## CaLa2SnO6 in R3, #146
PBEsol+D3(BJ) results
remark: doubtful: it includes the strain energy of another functional's geometry
formation energy per atom: -3.03 eV atom⁻¹

## Cd3InGa2Sb3S3 in Cm
r2SCAN results
formation energy per atom: -0.50 eV atom⁻¹

## SrSnS2 in Pm, #6
WC results
formation energy per atom: -1.48 eV atom⁻¹

## BaMgZn2Ga2 in P-3m1, #164
PBEsol results
formation energy per atom: -0.31 eV atom⁻¹

## ordered In0.25Ga0.75As in Pm, #6
HSE06 results
formation energy per atom: -0.41 eV atom⁻¹

## CaZnGa2 in Cmcm, #63
r²SCAN+rVV10 results
formation energy per atom: -0.41 eV atom⁻¹

## LaYSb2B2N2 in P4mm, #99
rev-vdW-DF2 results
remark: doubtful: it includes the strain energy of another functional's geometry
formation energy per atom: -0.42 eV atom⁻¹

## MgCd2S3 in Immm, #71
PET-OMAD-S (machine-learned potential) results
formation energy per atom: -0.85 eV atom⁻¹

## V4Rh4Zn3In in I4mm, #107
optPBE-vdW results
remark: doubtful: it relaxed to a cell whose proportions differ from the given one's by over 8%
formation energy per atom: -0.30 eV atom⁻¹

## Hf3Si3N8 in R-3m, #166
r²SCAN+rVV10 results
formation energy per atom: -1.27 eV atom⁻¹

## Hf3MnP4 in P3m1, #156
SevenNet-l3i5 (machine-learned potential) results
formation energy per atom: -1.15 eV atom⁻¹

## Mg4AuCu3 in P4/mmm, #123
LDA results
formation energy per atom: -0.22 eV atom⁻¹

## Sc2SbS in R-3m, #166
r2SCAN results
formation energy per atom: -1.58 eV atom⁻¹

## ordered Ga0.5Al0.5As0.5Sb0.5 in R3m, #160
vdW-DF3-opt1 results
remark: doubtful: it includes the strain energy of another functional's geometry
formation energy per atom: -0.25 eV atom⁻¹

## V6IrGa in Pm-3, #200
r2SCAN results
formation energy per atom: -0.41 eV atom⁻¹

## AgCoP in F-43m
rev-vdW-DF2 results
formation energy per atom: 0.17 eV atom⁻¹